DFT results

Within PBEsol+D3, HgAg2SiS3Se (space group Cm, #8) is found to have a heat of formation of -0.38 eV per atom.
ZnNi6W (space group P4/mmm, #123) (-1% equibiaxial strain in (001)) was studied in PET-OMat-S (machine-learned potential), where its strain energy per atom equals 1.996 meV per atom and its ⟨σ∥⟩ (tension positive) equals -2.826 GPa.
Ni6Ru3WMo2 (space group C2/m, #12) was studied in DFT-HSE06, where its heat of formation equals 0.07 eV per atom.
Ni2ReTi3 (space group P4/mmm, #123) (-3% axial strain in the [100] direction) was studied in DFT-r2SCAN, where its DOS within ~0.2 eV of EF equals 0.974 states/eV per atom and its uniaxial stress (+ tensile, − compressive) equals -6.525 GPa.
Sr3BaO3 (space group R3m, #160) was studied in DFT-PBEsol, where its compression modulus equals 41 GPa.
Zn4SO3 (space group P-43m, #215) was studied in PET-OMAD-S (machine-learned potential), where its V/N equals 13.4 Å³ per atom.
AuSrAs (space group P-6m2, #187) was studied in DFT-HSE06, where its DOS within ~0.2 eV of EF equals 0.026 states/eV per atom.
Within rev-vdW-DF2, Ba4As2HBr (space group R-3m, #166) is found to have a V/N of 34.9 Å³ per atom.